Compound & Space group & System & experimental value & Theory & Remark & Result \\
\hline
HfTiW2Si4 & Pmm2 & - & - & DFT-PBE & - & electronic density of states near the Fermi level (within about 0.2 eV) 0.451 states/eV per atom \\
face-centered cubic rhodium metal & - & at 9 GPa & - & DFT-PBEsol & - & electronic density of states near the Fermi level (within about 0.2 eV) 1.209 states/eV per atom; Fermi velocity averaged over the Fermi surface 6.448 10⁵ m/s \\
ZrNbCrN3 & Imm2 & - & - & DFT-PBEsol & - & electronic density of states near the Fermi level (within about 0.2 eV) 0.456 states/eV per atom; spin polarisation in the vicinity of the Fermi level 6.53 %; largest on-site spin moment 2.285 Bohr magnetons \\
ordered Mg₀.₅Zn₀.₅ & P6̄m2, no. 187 & +1.5% biaxial strain in the (0001) plane, other dimensions held & - & DFT-r2SCAN & - & electronic density of states near the Fermi level (within about 0.2 eV) 0.289 states/eV per atom; Fermi velocity averaged over the Fermi surface 11.37 10⁵ m/s; strain-induced change in total energy 2.800 meV per atom; mean biaxial stress (tension positive) 1.580 GPa \\
copper indium fluoride (CuInF₄) & Cmmm, no. 65 & +3.6% shear strain between [010] and [100] & - & DFT-PBE & doubtful & electronic density of states near the Fermi level (within about 0.2 eV) 0.251 states/eV per atom; spin polarisation in the vicinity of the Fermi level -73.38 % \\
ordered Sn₀.₃₇₅Ge₀.₆₂₅ & Pm, no. 6 & +1% biaxial strain in the (001) plane, other dimensions held & - & RPBE & - & electronic density of states near the Fermi level (within about 0.2 eV) 0.143 states/eV per atom; strain-induced change in total energy 1.848 meV per atom; mean biaxial stress (tension positive) 0.975 GPa \\
Th-Hg compound ThHg₂ & P6₃/mmc, no. 194 & -1.2% biaxial strain in the (10-10) plane & - & optB88-vdW & - & electronic density of states near the Fermi level (within about 0.2 eV) 0.475 states/eV per atom \\
lanthanum zirconium iron silicide (LaZrFe₄Si₄) & C2/m, no. 12 & - & - & DFT-PBE & - & electronic density of states near the Fermi level (within about 0.2 eV) 0.786 states/eV per atom \\
half-Heusler NiMnSb & F-43m & +2.4% uniaxial strain along [001], other dimensions held & unstrained NiMnSb (half-Heusler, F-43m): ordered moment 3.85 μB (for Mn, spin moment only, XMCD sum rules) & DFT-PBE & - & electronic density of states near the Fermi level (within about 0.2 eV) 0.268 states/eV per atom; Fermi velocity averaged over the Fermi surface 7.556 10⁵ m/s; spin polarisation in the vicinity of the Fermi level 88.61 %; largest on-site spin moment 3.714 Bohr magnetons; strain-induced change in total energy 4.649 meV per atom; σ (uniaxial, tension positive) 3.639 GPa \\
Ce-Pd-Ga compound CePdGa₆ & P4/mmm, no. 123 & - & - & WC & doubtful & electronic density of states near the Fermi level (within about 0.2 eV) 0.922 states/eV per atom; spin polarisation in the vicinity of the Fermi level 56.08 % \\
ordered Mo₀.₅W₀.₅B & I4₁md, no. 109 & - & - & LAK & - & electronic density of states near the Fermi level (within about 0.2 eV) 0.304 states/eV per atom \\
Fe-Pd-Pt-Ni compound FePd₃PtNi₃ & P4̄m2, no. 115 & on the lattice of FeCo3PtNi3 & - & DFT-PBE & - & electronic density of states near the Fermi level (within about 0.2 eV) 0.991 states/eV per atom; spin polarisation in the vicinity of the Fermi level -41.58 %; largest on-site spin moment 2.856 Bohr magnetons \\
LiGaSSe & P3m1, no. 156 & on the lattice of InGaSSe & - & DFT (LDA) & - & electronic density of states near the Fermi level (within about 0.2 eV) 0.256 states/eV per atom \\
tantalum tungsten oxide (TaWO₄) & Cmmm, no. 65 & - & - & revTPSS & doubtful & electronic density of states near the Fermi level (within about 0.2 eV) 0.421 states/eV per atom \\
sodium tungsten oxide (NaWO₂) & R3̄m, no. 166 & - & - & optB88-vdW+U & - & electronic density of states near the Fermi level (within about 0.2 eV) 0.216 states/eV per atom; Fermi velocity averaged over the Fermi surface 7.037 10⁵ m/s \\
HfW2NbC4 & Pmm2 & - & - & SCAN & - & electronic density of states near the Fermi level (within about 0.2 eV) 0.533 states/eV per atom \\
vanadium niobium carbide (VNbC) & P2/m, no. 10 & - & - & DFT-PBE & - & electronic density of states near the Fermi level (within about 0.2 eV) 0.411 states/eV per atom \\
eta-Hf₃N₂ & - & +2% uniaxial strain along [0001], other dimensions held & - & PW91 & - & electronic density of states near the Fermi level (within about 0.2 eV) 0.329 states/eV per atom \\
SbGa₂P₂As & Imm2, no. 44 & - & - & revPBE & - & electronic density of states near the Fermi level (within about 0.2 eV) 0.388 states/eV per atom \\
ordered Ta₀.₂₅Nb₀.₇₅N & C2/m, no. 12 & at 10 GPa & - & DFT-r2SCAN & - & electronic density of states near the Fermi level (within about 0.2 eV) 0.358 states/eV per atom \\
SnCdSeTe & P4mm, no. 99 & - & - & DFT-PBEsol & doubtful & electronic density of states near the Fermi level (within about 0.2 eV) 0.225 states/eV per atom; Fermi velocity averaged over the Fermi surface 6.172 10⁵ m/s \\
KLaHfNbO6 & F-43m & at 3 GPa & - & DFT-PBE & - & electronic density of states near the Fermi level (within about 0.2 eV) 0.262 states/eV per atom \\
NbWMoS6 & Cm & - & - & PBE+D3(BJ) & - & electronic density of states near the Fermi level (within about 0.2 eV) 0.339 states/eV per atom \\
PdCo3GeSi3 & R3 & +1% biaxial strain in the (0001) plane & - & DFT-PBEsol & - & electronic density of states near the Fermi level (within about 0.2 eV) 0.441 states/eV per atom \\